DFT results

- cubic BN, nitrogen monovacancy, charge +2, spin 1/2, about Td symmetry, nucleus: B with 3 N at 1.49 Å, with the most spin, mean of 4 alike: hybrid DFT (HSE06) quadrupole coupling eQVzz/h of ¹¹B 3.65 MHz, field-gradient asymmetry η 0.00, net spin on the atom (in its Voronoi cell) 0.176 electrons, net s spin on the atom (in its PAW sphere) 0.005 electrons, net p spin on the atom (in its PAW sphere) 0.066 electrons
- beta-SiC, boron at the carbon position, 3C polytype, charge 0, spin 1/2, about C1 symmetry, nucleus: B with 4 Si at 1.92 to 2.02 Å, part of the defect and with the most spin: r2SCAN on HSE06 geometries quadrupole coupling eQVzz/h of ¹¹B 2.00 MHz, net spin on the atom (in its Voronoi cell) 0.298 electrons
- beta-Si3N4, carbon at the silicon position paired with boron at the silicon position, charge +1, spin 1, about Cs symmetry, nucleus: B with 4 N at 1.55 to 1.61 Å, part of the defect, 1.61 Å from the atom with the most spin: r2SCAN on HSE06 geometries quadrupole coupling eQVzz/h of ¹¹B 0.92 MHz, net spin on the atom (in its Voronoi cell) -0.025 electrons
- diamond cubic Si (#227), manganese interstitial defect paired with a boron substitutional, charge +1, spin 5/2, about C3v symmetry, nucleus: B with 4 Si at 2.09 to 2.18 Å and 1 Mn at 2.21 Å, part of the defect, 2.21 Å from the atom with the most spin: r2SCAN on HSE06 geometries quadrupole coupling eQVzz/h of ¹¹B -0.71 MHz, net spin on the atom (in its Voronoi cell) 0.074 electrons
- monoclinic HfO2 (#14), boron interstitial defect, charge +2, spin 1/2, about C1 symmetry, nucleus: B with 3 O at 1.44 to 1.48 Å and 3 Hf at 2.60 to 2.71 Å, part of the defect and with the most spin: DD-PBE0 on HSE06 geometries (remark: this charge is never the stable one; the sign means little, as η is near 1) quadrupole coupling eQVzz/h of ¹¹B -0.33 MHz
- zircon-type HfSiO4, boron at the silicon position, charge 0, spin 1/2, about Cs symmetry, nucleus: B with 4 O at 1.45 to 1.63 Å, part of the defect, 1.63 Å from the atom with the most spin: hybrid DFT (HSE06) quadrupole coupling eQVzz/h of ¹¹B 1.76 MHz, field-gradient asymmetry η 0.19, net spin on the atom (in its Voronoi cell) -0.014 electrons, net s spin on the atom (in its PAW sphere) -0.003 electrons, net p spin on the atom (in its PAW sphere) -0.012 electrons
- α-quartz SiO2 (#154), hydrogen interstitial defect paired with boron at the silicon position, charge -1, spin 1/2, about C1 symmetry, nucleus: B with 4 O at 1.46 to 1.47 Å, part of the defect, 2.69 Å from the atom with the most spin: r2SCAN on HSE06 geometries (remark: this charge is never the stable one) quadrupole coupling eQVzz/h of ¹¹B 0.15 MHz, net spin on the atom (in its Voronoi cell) 0.000 electrons
- wurtzite AlN, aluminum monovacancy paired with boron at the aluminum position, charge -2, spin 1/2, about C1 symmetry, nucleus: B with 4 N at 1.59 to 1.68 Å, part of the defect, 1.59 Å from the atom with the most spin: r2SCAN on HSE06 geometries quadrupole coupling eQVzz/h of ¹¹B 0.42 MHz, net spin on the atom (in its Voronoi cell) -0.016 electrons
- wurtzite GaN (P63mc), B on Ga's site next to B on Ga's site, charge +1, spin 1/2, about C1 symmetry, nucleus: B with 4 N at 1.60 to 1.66 Å, part of the defect, 1.6 Å from the atom with the most spin: hybrid DFT (HSE06) quadrupole coupling eQVzz/h of ¹¹B -0.26 MHz, field-gradient asymmetry η 0.25, net spin on the atom (in its Voronoi cell) -0.012 electrons, net s spin on the atom (in its PAW sphere) -0.005 electrons, net p spin on the atom (in its PAW sphere) -0.015 electrons
- zinc-blende SiGe, silicon monovacancy paired with boron at the silicon position, an ordered alloy, charge -1, spin 1, about Cs symmetry, nucleus: B with 4 Ge at 2.08 to 2.19 Å, part of the defect, 5.89 Å from the atom with the most spin: hybrid DFT (HSE06) quadrupole coupling eQVzz/h of ¹¹B 0.55 MHz, field-gradient asymmetry η 0.39, net spin on the atom (in its Voronoi cell) 0.007 electrons, net p spin on the atom (in its PAW sphere) 0.004 electrons